BN (space group F-43m), Ga on B's site at the perfect screw dislocation, Burgers vector 1/2⟨110⟩, line along ⟨110⟩, lowest core structure found, one defect per 10.2 Å of line by r2SCAN → d_min(Ga–X) in bulk, X = any neighboring atom, charge state 0 1.79 Å, Lowdin charge of Ga, bulk defect in charge state 0 1.00 e, bulk defect relaxation volume (q = 0) 9.7 Å^3
extra gallium atom in a low-density model of amorphous SiO2, charge state +2, averaged over the lowest-energy site in each cell by r2SCAN (remark: this method missed its lab check; the glass is a bond-switching model) → shortest Ga–X distance (X = any atom) 2.03 Å